{"formula": "orthorhombic Ba3MoS6", "sg": "Pbcn", "xc": "r²SCAN", "mass density [g/cm^3]": 3.93, "ΔE vs. competing phases [meV atom⁻¹]": 143, "cohesion energy [eV/atom]": 4.57}